Relaxed structures from a DFT study of these cases:
- an O vacancy with added H near the interface of amorphous HfO2 on amorphous Al2O3
- an O vacancy near the interface of amorphous HfO2 on amorphous Al2O3

They can include metastable forms and reference structures, such as a clean host or a free molecule. Learned potentials proposed many of the starting structures, and made any amorphous part.

A periodic cell (Al52HHf40O157, charge +3), relaxed in r2SCAN:
250
Lattice="11 0 0 0 11 0 0 0 23.3476" pbc="T T T"
Al 3.299 7.149 0.015
O 0.753 4.498 0.15
Hf 0.052 6.527 0.229
Hf 1.187 9.456 0.315
Hf 4.689 2.29 0.434
O 9.671 3.077 0.515
O 3.746 5.444 0.532
O 2.428 0.129 0.564
O 7.087 7.261 0.641
Hf 8.166 1.848 0.836
Hf 4.481 9.985 0.978
Hf 8.057 8.932 1.086
O 1.75 7.575 1.163
O 10.035 8.197 1.151
O 4.396 7.823 1.336
O 7.477 4.973 1.536
O 8.554 10.977 1.513
O 0.956 1.899 1.653
Hf 5.352 5.815 1.802
O 6.284 9.806 1.793
O 5.056 3.761 1.943
O 4.402 1.149 2.024
O 10.19 5.626 2.02
Hf 0.044 3.721 2.114
O 0.91 9.771 2.365
Hf 2.29 0.665 2.72
O 7.059 1.788 2.682
O 3.472 9.914 2.738
O 1.662 4.354 2.958
Hf 2.866 7.978 3.05
Hf 10.657 8.233 3.127
O 8.391 8.999 3.17
Hf 8.42 5.24 3.25
O 3.896 6.275 3.331
Hf 7.299 10.866 3.324
O 9.491 3.452 3.504
O 6.585 6.424 3.488
Hf 5.181 2.619 3.628
O 1.171 7.062 3.636
O 3.351 1.828 4.079
O 9.363 6.912 4.187
O 7.019 4.015 4.332
O 1.109 0.846 4.36
O 8.835 0.537 4.494
Hf 2.489 5.157 4.501
O 4.41 4.218 4.584
Hf 7.389 7.913 4.694
O 6.302 9.732 4.751
O 10.716 9.107 4.939
Hf 8.261 2.51 4.982
O 3.06 8.342 5.047
O 6.296 1.599 5.157
Hf 10.627 0.068 5.383
O 1.721 3.509 5.495
Hf 5.689 5.524 5.542
O 7.679 6.08 5.839
O 5.62 7.526 5.767
O 4.016 0.205 6.013
Hf 2.47 1.615 5.963
O 1.222 6.085 5.989
Hf 4.526 9.241 5.953
Hf 10.354 7.173 6.102
O 10.16 2.051 6.184
O 9.946 5.073 6.212
O 8.519 8.56 6.204
O 3.762 5.616 6.651
O 1.277 0.045 6.754
O 4.079 2.748 6.803
O 7.997 3.183 6.855
Hf 0.515 4.037 6.979
Hf 5.459 1.233 7.106
O 0.714 8.265 7.325
O 9.736 10.624 7.342
O 7.5 0.773 7.472
O 6.175 4.999 7.512
Hf 8.304 5.101 7.52
Hf 2.387 6.978 7.496
Hf 7.784 9.781 7.522
O 5.739 10.018 7.64
O 3.596 8.643 7.796
O 1.57 2.391 7.854
O 9.505 6.915 7.923
Hf 9.187 1.735 7.997
Hf 4.469 4.212 8.209
O 1.466 5.235 8.31
Hf 0.518 10.039 8.259
O 9.98 3.65 8.434
O 3.817 0.677 8.608
O 5.629 2.568 8.717
O 8.263 9.123 9.298
Hf 4.321 9.843 9.328
O 10.676 0.855 9.357
O 3.968 5.975 9.389
Hf 2.381 1.706 9.575
O 1.786 7.301 9.565
O 3.055 3.629 9.729
O 8.487 5.503 9.677
O 8.107 2.338 9.774
O 2.013 10.257 9.762
Hf 9.444 7.434 9.891
O 5.809 8.378 10.019
O 10.742 9.151 10.04
Hf 1.977 5.295 10.237
O 5.913 10.972 10.327
Hf 9.334 3.746 10.365
Hf 5.861 2.084 10.647
O 0.478 4.021 10.677
O 5.766 4.093 10.947
Hf 4.704 7.012 10.903
Hf 1.555 8.587 10.995
O 3.594 8.754 11.021
Hf 7.227 9.624 11.037
O 3.891 1.651 11.16
Hf 10.512 0.342 11.278
O 10.896 6.762 11.304
O 1.335 1.464 11.457
O 8.389 7.874 11.54
O 8.559 0.061 11.661
O 9.943 2.322 11.805
O 2.851 6.345 11.984
Al 6.761 4.789 12.143
O 6.236 6.489 12.136
Al 0.616 3.092 12.204
O 8.637 4.695 12.176
O 6.831 2.109 12.514
O 0.233 9.546 12.521
Al 2.914 1.358 12.648
Al 10.128 5.851 12.604
H 10.411 9.039 12.637
O 6.832 9.149 12.991
Al 8.493 1.397 13.098
Al 7.482 7.424 13.075
O 0.235 4.625 13.2
O 2.086 2.95 13.293
O 2.248 10.742 13.308
O 4.471 0.762 13.548
O 10.189 0.686 13.579
Al 3.064 6.542 13.748
O 8.957 6.502 13.777
O 6.743 4.517 13.897
Al 5.92 1.633 14.028
O 3.588 8.253 13.993
O 8.905 2.785 14.235
Al 8.479 4.491 14.206
Al 3.743 10.179 14.238
Al 0.614 10.716 14.163
O 7.293 0.541 14.378
O 4.547 5.875 14.424
Al 6.95 9.835 14.641
Al 1.504 4.084 14.7
O 6.771 7.332 14.793
O 2.016 5.85 14.996
Al 5 7.665 15.046
Al 10.364 2.1 15.074
O 0.948 1.222 15.156
Al 5.505 4.592 15.158
O 5.287 9.574 15.242
O 5.401 2.773 15.349
O 10.95 9.606 15.329
O 10.934 3.769 15.547
O 8.309 9.191 15.578
O 3.26 10.934 15.769
O 8.521 5.136 15.881
Al 8.284 7.319 15.873
O 2.567 3.269 15.958
Al 2.378 1.433 16.099
O 9.637 1.162 16.343
O 10.032 7.06 16.283
Al 9.349 10.379 16.445
Al 10.334 5.202 16.536
O 4.35 7.339 16.649
Al 0.103 8.422 16.62
Al 2.385 6.296 16.822
O 5.919 4.909 16.886
Al 4.406 10.367 17.054
Al 5.598 2.395 17.165
O 1.706 7.936 17.183
O 7.329 2.875 17.372
Al 7.687 4.691 17.401
O 0.853 5.521 17.361
O 5.44 0.723 17.452
O 7.422 7.154 17.473
Al 8.538 1.632 17.614
O 10.354 9.65 17.719
O 8.045 10.951 17.651
O 2.631 1.619 17.787
Al 2.64 3.454 17.788
Al 5.671 7.611 17.806
O 3.292 5.215 17.916
O 9.694 4.447 18.038
O 5.545 9.323 17.992
O 2.988 10.121 18.184
O 4.504 3.188 18.407
Al 4.991 4.982 18.491
Al 2.187 8.694 18.712
Al 6.838 10.294 18.713
O 1.268 3.56 18.955
Al 0.257 5.037 19.051
O 7.664 5.138 19.124
O 9.158 2.077 19.169
O 5.407 6.597 19.186
Al 2.733 0.539 19.273
Al 8.025 7.011 19.307
Al 10.745 10.393 19.284
O 0.896 0.676 19.516
O 7.589 8.87 19.523
Al 8.889 3.87 19.642
O 9.735 6.992 19.558
O 0.771 9.033 19.728
O 3.139 7.918 19.93
O 1.153 6.297 19.955
O 6.738 0.451 20.134
Al 1.044 2.329 20.209
O 2.792 1.997 20.337
O 5.395 4.449 20.288
Al 4.019 3.219 20.41
O 9.488 10.8 20.423
Al 0.05 7.599 20.474
O 3.825 10.645 20.534
Al 8.302 1.298 20.574
O 10.359 4.247 20.567
Al 2.724 6.318 20.778
O 7.921 3.083 20.942
Al 5.746 6.106 21.012
O 3.013 4.539 21.123
O 7.3 6.985 21.073
Al 7.258 8.735 21.242
Al 4.013 8.894 21.156
Al 5.312 0.321 21.283
O 5.111 2.256 21.44
O 5.679 9.388 21.602
Al 6.423 3.5 21.675
O 4.338 6.972 21.736
O 0.483 2.394 21.91
O 0.111 8.117 22.196
Al 9.56 10.636 22.165
O 8.486 1.009 22.353
Al 10.388 3.855 22.352
O 6.363 5.105 22.448
O 1.938 6.337 22.416
O 8.415 9.31 22.455
O 9.448 5.544 22.716
O 3.107 8.963 22.775
Al 2.506 4.552 22.893
O 0.097 10.96 22.917
O 5.153 0.4 23.058
O 2.82 2.785 23.23
Al 1.346 1.522 23.268
O 6.629 2.726 23.333
Al 7.773 5.772 23.282

A periodic cell (Al52HHf40O157, charge +3), relaxed in r2SCAN:
250
Lattice="11 0 0 0 11 0 0 0 23.3476" pbc="T T T"
Al 3.314 7.149 0.013
O 0.769 4.499 0.155
Hf 0.067 6.526 0.242
Hf 1.196 9.455 0.317
Hf 4.698 2.284 0.44
O 9.68 3.079 0.518
O 3.76 5.442 0.525
O 2.433 0.128 0.557
O 7.119 7.255 0.658
Hf 8.176 1.849 0.846
Hf 4.491 9.983 0.981
O 1.77 7.573 1.149
Hf 8.073 8.936 1.08
O 10.05 8.199 1.152
O 4.412 7.816 1.335
O 8.57 10.98 1.514
O 0.963 1.902 1.644
O 7.48 4.954 1.557
Hf 5.35 5.806 1.822
O 6.297 9.806 1.785
O 5.054 3.753 1.946
O 4.403 1.139 2.021
O 10.189 5.621 2.022
Hf 0.05 3.719 2.129
O 0.914 9.768 2.36
Hf 2.283 0.658 2.716
O 7.048 1.779 2.675
O 3.472 9.911 2.726
O 1.662 4.357 2.969
Hf 2.869 7.973 3.046
Hf 10.653 8.232 3.14
O 8.39 8.995 3.169
Hf 8.423 5.232 3.27
O 3.899 6.27 3.341
Hf 7.3 10.862 3.328
O 9.495 3.447 3.518
O 6.585 6.418 3.495
Hf 5.176 2.607 3.635
O 1.172 7.063 3.619
O 3.343 1.817 4.071
O 9.36 6.905 4.196
O 1.087 0.861 4.341
O 7.021 4.011 4.341
O 8.823 0.548 4.502
Hf 2.481 5.16 4.527
O 4.406 4.207 4.58
Hf 7.382 7.913 4.7
O 6.309 9.735 4.762
O 10.702 9.114 4.937
Hf 8.25 2.512 5.01
O 3.05 8.364 5.023
O 6.29 1.599 5.166
Hf 10.617 0.07 5.378
O 1.708 3.502 5.496
Hf 5.67 5.527 5.539
O 5.606 7.53 5.76
O 7.66 6.08 5.855
O 4.007 0.201 6.004
Hf 2.457 1.601 5.954
O 1.187 6.086 5.981
Hf 4.506 9.236 5.962
Hf 10.321 7.157 6.126
O 10.152 2.063 6.21
O 9.911 5.056 6.234
O 8.513 8.549 6.212
O 3.726 5.617 6.609
O 1.264 0.03 6.722
O 4.06 2.735 6.785
O 7.978 3.174 6.882
Hf 0.475 3.993 6.971
Hf 5.439 1.224 7.121
O 0.686 8.255 7.314
O 9.713 10.632 7.327
O 7.479 0.777 7.497
O 6.134 4.989 7.505
Hf 8.265 5.091 7.54
Hf 2.341 6.964 7.519
Hf 7.758 9.785 7.514
O 5.712 10.022 7.642
O 1.55 2.362 7.845
O 3.565 8.633 7.79
O 9.465 6.888 7.948
Hf 9.178 1.721 8.033
Hf 4.414 4.196 8.18
Hf 0.495 10.043 8.243
O 1.46 5.177 8.277
O 9.958 3.632 8.481
O 3.792 0.676 8.597
O 5.593 2.574 8.728
O 3.925 5.974 9.321
O 8.225 9.148 9.292
Hf 4.267 9.838 9.33
O 10.675 0.832 9.36
Hf 2.343 1.683 9.575
O 1.707 7.252 9.564
O 3.023 3.613 9.718
O 8.43 5.478 9.708
O 1.988 10.265 9.728
O 8.074 2.329 9.8
Hf 9.394 7.439 9.906
O 5.764 8.393 9.996
O 10.693 9.113 9.956
Hf 1.945 5.282 10.211
O 5.864 10.974 10.337
Hf 9.282 3.753 10.398
Hf 5.849 2.085 10.654
O 0.418 4.074 10.713
Hf 4.664 7.011 10.834
O 5.74 4.09 10.979
Hf 1.437 8.633 11.004
O 3.517 8.709 10.996
Hf 7.199 9.643 11.031
O 3.87 1.649 11.149
Hf 10.498 0.297 11.315
O 10.816 6.814 11.356
O 1.31 1.495 11.477
O 8.227 7.817 11.474
O 8.515 0.068 11.672
O 9.905 2.344 11.855
O 2.883 6.253 11.947
Al 0.565 3.113 12.203
Al 6.683 4.806 12.198
O 6.104 6.488 12.198
O 8.574 4.747 12.282
O 0.343 9.753 12.354
O 6.837 2.122 12.538
Al 2.909 1.365 12.636
Al 10.035 5.937 12.664
O 6.787 9.173 12.994
Al 8.483 1.366 13.095
Al 7.389 7.458 13.056
O 2.068 3.006 13.266
O 0.138 4.674 13.262
O 2.336 10.77 13.35
O 4.505 0.808 13.542
O 10.16 0.674 13.619
Al 3.14 6.545 13.642
O 8.901 6.702 13.823
O 6.682 4.495 13.953
O 3.61 8.224 13.987
Al 0.626 10.648 14.036
Al 5.95 1.639 14.052
Al 8.426 4.374 14.207
Al 3.796 10.238 14.247
O 8.873 2.713 14.293
O 7.288 0.519 14.41
O 4.424 5.785 14.535
Al 1.482 3.982 14.688
Al 6.958 9.809 14.654
H 1.03 6.362 14.847
O 6.702 7.336 14.805
O 1.907 5.94 14.867
Al 10.378 2.016 15.046
O 1.002 1.222 15.084
Al 4.962 7.664 15.082
Al 5.452 4.533 15.22
O 0.044 9.582 15.302
O 5.281 9.565 15.266
O 5.413 2.719 15.426
O 10.958 3.697 15.573
O 8.34 9.161 15.568
Al 8.372 7.26 15.716
O 8.581 5.117 15.833
O 3.344 10.992 15.789
O 2.611 3.325 15.948
Al 2.397 1.448 16.078
O 10.157 7.014 16.198
O 9.716 1.133 16.38
Al 9.354 10.366 16.444
Al 10.397 5.158 16.532
Al 0.142 8.436 16.615
O 4.302 7.293 16.695
O 5.926 4.928 16.904
Al 2.54 6.384 17.05
Al 4.438 10.364 17.065
Al 5.66 2.349 17.226
O 1.727 7.96 17.248
O 0.975 5.497 17.298
O 7.381 2.903 17.368
Al 7.706 4.776 17.378
O 7.504 7.06 17.405
O 5.509 0.673 17.578
Al 8.59 1.648 17.606
O 8.066 10.97 17.635
O 10.369 9.633 17.712
O 2.659 1.648 17.767
Al 2.665 3.47 17.802
Al 5.747 7.562 17.778
O 5.577 9.27 17.93
O 9.754 4.503 18.048
O 3.354 5.204 18.065
O 3.013 10.148 18.182
O 4.565 3.167 18.427
Al 5.081 4.95 18.555
Al 6.81 10.335 18.665
Al 2.199 8.754 18.761
O 1.277 3.565 18.948
Al 0.287 5.049 19.052
O 7.686 5.131 19.122
O 9.196 2.093 19.168
O 5.484 6.597 19.185
Al 2.756 0.566 19.265
Al 8.057 7.02 19.293
Al 10.75 10.408 19.275
O 0.912 0.69 19.488
O 9.769 7.008 19.537
O 7.592 8.879 19.464
Al 8.911 3.878 19.64
O 0.781 9.064 19.759
O 1.19 6.32 19.922
O 3.171 7.925 19.921
O 6.763 0.449 20.135
Al 1.046 2.337 20.205
O 2.801 2.012 20.328
O 5.416 4.459 20.324
Al 4.036 3.222 20.432
O 9.501 10.812 20.419
Al 0.071 7.606 20.479
O 3.841 10.655 20.527
Al 8.319 1.307 20.571
O 10.382 4.262 20.568
Al 2.755 6.315 20.775
O 7.936 3.087 20.933
Al 5.795 6.126 21.032
O 3.022 4.537 21.125
O 7.341 7.013 21.053
Al 7.289 8.764 21.197
Al 4.039 8.899 21.159
Al 5.334 0.323 21.282
O 5.134 2.255 21.44
O 5.705 9.394 21.577
Al 6.449 3.503 21.69
O 4.363 6.972 21.729
O 0.491 2.396 21.905
O 0.122 8.108 22.198
Al 9.569 10.648 22.165
O 8.499 1.022 22.352
Al 10.402 3.86 22.36
O 6.415 5.117 22.448
O 1.954 6.337 22.402
O 8.427 9.32 22.442
O 9.466 5.541 22.721
O 3.129 8.962 22.769
Al 2.517 4.551 22.895
O 0.11 10.96 22.908
O 5.164 0.395 23.055
O 2.833 2.781 23.221
Al 1.355 1.521 23.265
O 6.639 2.729 23.338
Al 7.805 5.761 23.324

A periodic cell (Al52HHf40O157, charge +3), relaxed in r2SCAN:
250
Lattice="11 0 0 0 11 0 0 0 23.3476" pbc="T T T"
Al 3.287 7.177 0.04
O 0.744 4.538 0.152
Hf 0.034 6.566 0.263
Hf 1.211 9.506 0.305
Hf 4.699 2.324 0.446
O 2.447 0.178 0.528
O 9.654 3.123 0.523
O 3.739 5.476 0.545
O 7.034 7.291 0.671
Hf 8.178 1.853 0.833
Hf 4.492 10.009 1.009
Hf 8.02 8.972 1.121
O 1.724 7.623 1.181
O 9.946 8.174 1.174
O 4.39 7.84 1.358
O 7.478 5.005 1.532
O 8.52 10.98 1.534
O 0.949 1.923 1.626
Hf 5.374 5.851 1.806
O 5.074 3.774 1.934
O 4.402 1.156 2.014
O 10.182 5.615 2.01
O 6.24 9.811 1.954
Hf 0.05 3.737 2.112
O 0.828 9.874 2.307
Hf 2.287 0.704 2.692
O 7.062 1.791 2.661
O 3.399 9.924 2.702
O 1.671 4.393 2.941
Hf 2.873 7.973 3.084
Hf 10.644 8.341 3.121
Hf 8.439 5.248 3.239
O 8.384 9.035 3.212
O 3.917 6.277 3.359
Hf 7.296 10.902 3.426
O 9.505 3.454 3.495
O 6.605 6.433 3.492
Hf 5.219 2.603 3.612
O 1.135 7.16 3.652
O 3.389 1.807 4.065
O 9.385 6.919 4.153
O 1.132 0.879 4.339
O 7.031 4.005 4.327
O 8.9 0.588 4.464
Hf 2.539 5.1 4.516
O 4.44 4.186 4.566
Hf 7.465 7.89 4.732
O 10.718 9.161 4.938
Hf 8.294 2.53 4.985
O 3.11 8.393 5.037
O 6.35 1.537 5.097
O 6.583 9.784 5.123
Hf 10.666 0.102 5.378
O 1.762 3.452 5.456
Hf 5.7 5.513 5.51
O 5.653 7.527 5.74
O 7.693 6.051 5.818
Hf 2.522 1.564 5.939
O 4.079 0.157 5.987
O 1.259 6.024 5.95
Hf 10.422 7.105 6.045
O 9.947 4.993 6.118
Hf 4.538 9.188 6.08
O 10.212 2.074 6.204
O 8.654 8.431 6.245
O 3.78 5.584 6.588
O 1.323 10.992 6.704
O 4.133 2.695 6.754
O 8.026 3.141 6.867
Hf 0.496 3.939 6.908
Hf 5.473 1.178 7.139
O 0.768 8.205 7.272
Hf 7.748 9.788 7.326
O 9.746 10.632 7.332
O 7.515 0.774 7.445
O 6.175 4.938 7.461
Hf 8.322 5.06 7.477
Hf 2.386 6.877 7.53
O 1.601 2.332 7.773
O 3.6 8.57 7.843
O 5.716 10.018 7.751
O 9.628 6.759 7.888
Hf 9.218 1.711 8.029
Hf 4.464 4.146 8.158
O 1.49 5.097 8.227
Hf 0.544 9.979 8.195
O 10.009 3.626 8.477
O 3.788 0.634 8.596
O 5.627 2.528 8.745
O 8.174 9.035 9.117
O 10.89 0.857 9.335
O 3.95 5.908 9.273
Hf 4.24 9.804 9.407
Hf 2.271 1.609 9.526
O 8.4 5.471 9.602
O 1.733 7.143 9.551
O 8.134 2.298 9.727
O 3.01 3.521 9.658
O 2.03 10.155 9.7
Hf 9.382 7.421 9.781
O 10.662 9.11 9.902
O 5.692 8.353 10.069
Hf 1.963 5.159 10.175
Hf 9.23 3.779 10.373
O 5.834 10.937 10.399
Hf 5.767 2.049 10.688
O 0.336 4.185 10.826
Hf 4.638 6.886 10.854
Hf 7.254 9.608 10.896
O 5.624 4.059 11.035
Hf 1.342 8.517 10.978
O 3.809 1.61 11.112
O 3.439 8.556 11.162
Hf 10.605 0.327 11.294
O 8.2 7.716 11.349
O 10.813 6.922 11.368
O 1.304 1.63 11.522
O 8.628 10.991 11.585
O 9.848 2.331 11.827
O 2.942 5.893 11.919
O 8.431 4.83 12.2
O 6.07 6.429 12.24
Al 0.389 3.215 12.319
Al 6.61 4.728 12.262
O 0.575 9.853 12.286
O 6.972 2.103 12.382
Al 2.873 1.612 12.628
Al 9.897 6.108 12.62
O 6.919 9.188 12.849
Al 8.55 1.309 12.991
Al 7.369 7.465 12.969
H 3.507 8.343 12.956
O 1.896 3.159 13.367
O 10.572 4.653 13.36
O 2.528 10.99 13.417
O 10.286 0.645 13.582
O 4.553 1.405 13.578
Al 3.12 6.027 13.662
O 8.868 6.902 13.793
O 3.518 7.784 13.761
O 6.736 4.143 13.965
Al 0.793 10.619 14.019
Al 6.174 2 14.057
Al 8.69 4.28 14.083
O 7.247 0.559 14.314
O 8.895 2.582 14.268
Al 4.038 10.861 14.304
O 4.586 5.601 14.474
Al 6.939 9.838 14.488
O 6.677 7.412 14.736
O 5.175 9.567 14.752
Al 4.927 7.663 14.912
Al 1.536 3.955 14.961
O 2.023 5.686 14.997
O 0.468 9.287 15.032
Al 10.393 1.907 15.065
O 1 1.083 15.248
Al 5.585 4.472 15.316
O 8.279 9.254 15.546
O 5.531 2.697 15.649
O 10.94 3.596 15.62
Al 8.351 7.312 15.647
O 8.568 5.073 15.737
O 3.575 0.201 15.928
O 2.639 3.19 16.09
O 10.067 7.041 16.22
Al 2.349 1.411 16.259
O 9.604 1.109 16.389
Al 10.343 5.185 16.467
O 4.315 7.318 16.521
Al 0.182 8.41 16.456
Al 9.11 10.4 16.593
Al 2.425 6.279 16.807
O 5.957 4.972 16.975
O 1.709 7.876 17.216
O 0.879 5.452 17.306
O 7.492 7.067 17.349
Al 4.33 10.486 17.339
Al 5.68 2.36 17.413
Al 7.749 4.876 17.405
O 10.401 9.688 17.55
O 7.383 2.952 17.57
Al 5.711 7.562 17.643
Al 8.622 1.729 17.689
O 5.583 9.308 17.734
O 8 0.064 17.793
O 5.459 0.711 17.925
O 2.637 1.604 17.938
Al 2.681 3.454 17.896
O 9.655 4.538 18.013
O 3.311 5.231 17.959
O 2.886 10.122 18.268
O 4.498 3.208 18.513
Al 5.015 5.02 18.556
Al 2.121 8.641 18.735
Al 6.695 10.386 18.729
O 1.25 3.571 18.98
Al 0.251 5.053 19.024
O 5.453 6.678 19.135
O 9.294 2.109 19.238
O 7.658 5.209 19.173
Al 10.708 10.385 19.215
Al 7.96 7.062 19.309
Al 2.665 0.539 19.419
O 7.434 8.898 19.47
O 0.839 0.675 19.564
Al 8.853 3.916 19.648
O 9.657 7.121 19.58
O 0.709 9.038 19.703
O 1.107 6.338 19.939
O 3.111 7.938 19.961
Al 0.962 2.348 20.228
O 6.763 0.433 20.253
O 5.35 4.52 20.333
O 2.72 2.015 20.448
O 9.455 10.742 20.385
Al 3.968 3.244 20.477
Al 10.991 7.631 20.499
Al 8.33 1.304 20.59
O 10.328 4.306 20.562
O 3.838 10.658 20.564
Al 2.678 6.343 20.794
O 7.861 3.076 20.883
Al 5.75 6.163 21.038
O 2.961 4.575 21.138
O 7.284 7.056 21.103
Al 7.24 8.807 21.227
Al 4.01 8.889 21.192
Al 5.321 0.337 21.342
O 5.086 2.289 21.471
Al 6.414 3.532 21.685
O 4.326 6.998 21.746
O 5.657 9.404 21.655
O 0.44 2.446 21.926
Al 9.585 10.616 22.136
O 0.089 8.169 22.216
O 8.578 1.042 22.35
Al 10.37 3.909 22.363
O 1.92 6.386 22.431
O 6.377 5.138 22.452
O 8.382 9.35 22.476
O 9.44 5.593 22.716
O 3.115 8.985 22.797
Al 2.493 4.589 22.918
O 0.127 10.983 22.86
O 5.217 0.422 23.106
Al 1.35 1.561 23.244
O 2.824 2.826 23.242
O 6.65 2.741 23.321
Al 7.769 5.829 23.291
